DFT results

Compound & Space group & Case & Theory & Remark & Result \\
\hline
Mg$_{3}$CdS$_{2}$Te$_{2}$ & #6 & - & HSE & - & mean distance from the Mg site to its 4 nearest neighbours 2.641 Å \\
VAu5 & P2/m & +0.75% biaxial strain in the (001) plane & HSEsol & - & density of states within about 0.4 eV of the Fermi level 0.276 states/eV per atom; largest spin moment on one atom 2.636 μB; energy relative to the unstrained cell 0.690 meV/atom; mean in-plane stress, positive in tension 1.001 GPa \\
GaIn$_{5}$P$_{4}$Sb$_{2}$ & #156 & - & PET-MAD-S 1.6 (machine-learned potential) & - & elastic constant C44 24.36 GPa; Poisson's ratio (Hill average) 0.295; Vickers hardness (empirical estimate) 4.037 GPa; longitudinal speed of sound in a polycrystal 4.259 km/s; transverse speed of sound in a polycrystal 2.296 km/s; elastic Debye temperature 252.5 K \\
Zn2PN3 & Cmc21 & +1% uniaxial strain along [100] & r²SCAN & - & longest distance from P to its first shell of neighbours 1.722 Å; mean transverse strain -0.255 % \\
In$_{2}$MgSe$_{4}$ & #121 & -0.8% biaxial strain in the (110) plane & GGA-PBEsol & without LO-TO splitting & highest zone-center phonon 286 cm⁻¹ \\
AlGaCu$_{2}$Se$_{4}$ & #82 & +5.4% shear strain between [110] and [001] & r2SCAN+D3(BJ) & - & energy relative to the unstrained cell 8.555 meV/atom; shear stress 2.373 GPa \\
cubic antiperovskite SnBa$_{3}$O & - & - & HSE & - & calculated band gap 0.00 eV \\
Ga$_{2}$Y$_{3}$ScN$_{6}$ & #156 & - & GGA-PBEsol & without LO-TO splitting & highest zone-center phonon 665 cm⁻¹ \\
Al$_{2}$S$_{2}$Se & #44 & - & GGA-PBEsol & doubtful & mean electronic relative permittivity 5.513; mean lattice thermal conductivity at 300 K 11.07 W/(m K); mean lattice thermal conductivity at 300 K with a single isotope of each element 11.44 W/(m K); long-wavelength refractive index (mean over directions) 2.348 \\
CuMoCa$_{2}$N$_{2}$ & #47 & - & r²SCAN & - & spin polarisation near the Fermi level -54.57 %; Drude plasma energy (mean over directions) 3.935 eV; resistivity times mean free path, ρλ (mean over directions) 16.97 10⁻¹⁶ Ω m² \\
Cd$_{2}$MgS$_{2}$Se & #119 & +0.8% biaxial strain in the (001) plane & r2SCAN0 & - & calculated smallest direct gap 3.351 eV \\
ZnHg$_{2}$CdTe$_{4}$ & #115 & -2% biaxial strain in the (110) plane & HSE & - & calculated band gap 0.74 eV \\